First-principles data

- Re3 cluster adsorbed on clean RuAl(110), no chemical reaction with the support: r²SCAN+rVV10 (remark: this method missed its lab check; the program warned about an electronic state; the slab's magnetism may be an artefact) heaped or upright form energy, taken relative to the flat-lying form 1.38 eV